Calculated properties

an O vacancy near the interface of amorphous HfO2 on amorphous In2O3, 5.4 Å into the amorphous HfO2 from interface 1, at a site bonded to 2 Hf
functional: HISS
remark: one site in one model; one charge is only metastable; the same calculation in HSE06 missed its lab check
(+1/0) charge transition level above the a-In<sub>2</sub>O<sub>3</sub> VBM: 3.48 eV